Simulation summary

When the reaction Zr-O + NH3 → Zr-NH2 + H-O of one molecule with one Zr-O bond in amorphous-phase Zr$_2$Al$_2$O$_7$ (at one 2.17 Å bond picked as typical, with the attacked Zr bonded to 7 O, and the leaving O to 1 Al and 2 Zr at angles of 97° and 107° to the bond) is calculated with transition-state theory on r2SCAN+rVV10 (remark: not checked against measurements; a learned potential made the glass; other bonds change too; may be several orders of magnitude too high; the search is unsure in glasses with a metal; includes the molecule's move from another atom, where it may react more easily; rough, as the saddle's unstable mode wasn't resolved; the attacked bond doesn't fully break; no tunnelling or back reaction), the log10(k/s⁻¹) at 25 °C, with the molecule already next to the bond is -21.4.